Computed values

- hexagonal Ru2B3 (10-10)/tetragonal CdGeAs2 (101) interface: r²SCAN+rVV10 (remark: this method failed a lab check: work of separation) work of separation 1.69 J/m²
- tetragonal TiSb2 (110)/cubic Fe (100) interface: r²SCAN+rVV10 work of separation 2.43 J/m², shortest distance across 2.42 Å, contact potential 0.79 eV